compound, symmetry, method, result
FeIr2Al4, R-3m, r2SCAN, permittivity at 633 nm (ε1) -7.3; permittivity at 633 nm (ε2) 17
Zn3Al24O40, #8, r2SCAN, elastic constant (C46) -33.6 GPa
Y6Si2Te3S, #12, r²SCAN+rVV10, absorption of a small sphere in water (400 to 700 nm) 16 μm²/μm³; absorption of a small sphere in water (700 to 1350 nm) 8.6 μm²/μm³
Mg15Fe, #187, r2SCAN, "electrons per atom (filled shells, Fe 3d) 6.7; band centre from the Fermi level (filled shells, Fe 3d) -2.95 eV"
C8H26Br6O4S4Te, P-1, r²SCAN+rVV10, bulk over shear modulus 1.99; longitudinal sound speed 2.74 km/s; transverse sound speed 1.50 km/s; mean sound speed 1.67 km/s; Debye temperature 213 K; minimum lattice thermal conductivity 0.58 W/(m K)
YTe2, #129, r²SCAN+rVV10, colour CIELAB (L*) 59; colour CIELAB (a*) 7; colour CIELAB (b*) -13; colour CIELAB (C*) 15
Sc2CoPt9, P4/mmm, r2SCAN, states at the Fermi level 0.72 per eV per atom
C2H5IN6PbS, #14, r²SCAN+rVV10, bulk over shear modulus 2.67; longitudinal sound speed 3.00 km/s; transverse sound speed 1.50 km/s; mean sound speed 1.68 km/s; Debye temperature 210 K; minimum lattice thermal conductivity 0.59 W/(m K)